{"formula": "Fe4Mn (001) surface", "sg": "Fmmm", "case": "9.9 Å thick", "xc": "HSEsol", "magnetic moment per atom [μ_B/atom]": 2.9}
{"formula": "FeSnMgF6 (100) surface", "sg": "C2", "case": "7.9 Å thick", "xc": "r2SCAN", "magnetic moment per atom [μ_B/atom]": 0.4}
{"formula": "Zn5Pd6Fe (100) surface", "sg": "C2/m", "case": "6.5 Å thick", "xc": "optB88-vdW", "magnetic moment per atom [μ_B/atom]": 0.3}
{"formula": "K2NiF4-type VSr2O4 (001) surface", "case": "18.9 Å thick", "xc": "PBEsol", "remark": "doubtful: differences from other cells or methods may come from unequal k-meshes, smearings or other settings", "magnetic moment per atom [μ_B/atom]": 0.1}
{"formula": "RuKTeO6 (11-20) surface", "sg": "P312", "case": "7.8 Å thick", "xc": "PBEsol", "remark": "not the ground state", "magnetic moment per atom [μ_B/atom]": 0.1}
{"formula": "PtIrBaS2O4", "sg": "C2", "xc": "LDA", "magnetic moment per atom [μ_B/atom]": 0.1}
{"formula": "GaPt2Fe (100) surface", "sg": "I4/mmm", "case": "7.8 Å thick", "xc": "r2SCAN", "magnetic moment per atom [μ_B/atom]": 0.9}
{"formula": "calcium iridate (CaIrO3)", "sg": "R-3", "case": "(0001)-oriented surface, 9.7 Å thick", "xc": "r2SCAN", "magnetic moment per atom [μ_B/atom]": 0.2}
{"formula": "Ni4FeZr", "sg": "F-43m", "xc": "LDA", "magnetic moment per atom [μ_B/atom]": 0.6}
{"formula": "Ni2CoFe (10-10) surface", "sg": "P-3m1", "case": "6.4 Å thick", "xc": "r2SCAN", "magnetic moment per atom [μ_B/atom]": 1.5}
{"formula": "FeCoPt2", "sg": "Cm", "case": "(010) surface, 6.7 Å film", "xc": "vdW-DF-cx", "magnetic moment per atom [μ_B/atom]": 1.4}
{"formula": "Au2Ni (001) surface", "sg": "C2/m", "case": "13.4 Å thick", "xc": "r2SCAN", "magnetic moment per atom [μ_B/atom]": 0.2}
{"formula": "HgTm", "sg": "Pm-3m", "xc": "HSE06", "magnetic moment per atom [μ_B/atom]": 0.8}
{"formula": "Y2Fe3Si", "sg": "P63/mmc", "xc": "HISS", "magnetic moment per atom [μ_B/atom]": 1.2}
{"formula": "CuFeAg2As2O8", "sg": "P-4", "xc": "N12-SX", "magnetic moment per atom [μ_B/atom]": 0.4}
{"formula": "CrAg2O2", "sg": "P-3m1", "xc": "r2SCAN", "magnetic moment per atom [μ_B/atom]": 0.6}
{"formula": "ScFeIrRh", "sg": "F-43m", "case": "(110) surface, 4.4 Å film", "xc": "PBEsol+SOC", "magnetic moment per atom [μ_B/atom]": 0.8}
{"formula": "GaZnFe4", "sg": "C2/m", "xc": "PBEsol+SOC", "magnetic moment per atom [μ_B/atom]": 1.5}
{"formula": "Ti4RuFe3", "sg": "P4/mmm", "case": "(110) surface, 6.3 Å film", "xc": "r2SCAN", "remark": "doubtful", "magnetic moment per atom [μ_B/atom]": 0.3}
{"formula": "TiHfMnIn2S6", "sg": "C2", "xc": "HSE12s", "magnetic moment per atom [μ_B/atom]": 0.5}
{"formula": "CuC4N2H4Cl2", "sg": "C2/m", "case": "freestanding sheet, 1-layer", "xc": "r2SCAN+D3(BJ)-ATM", "magnetic moment per atom [μ_B/atom]": 0.1}
{"formula": "Ru2Ba3O8", "sg": "R-3m", "xc": "HSE06", "magnetic moment per atom [μ_B/atom]": 0.2}
{"formula": "Pd3V", "sg": "P6_3/mmc", "xc": "MVS", "magnetic moment per atom [μ_B/atom]": 0.3}
{"formula": "MnPtF6", "sg": "R-3", "xc": "mTASK", "remark": "not the ground state", "magnetic moment per atom [μ_B/atom]": 0.6}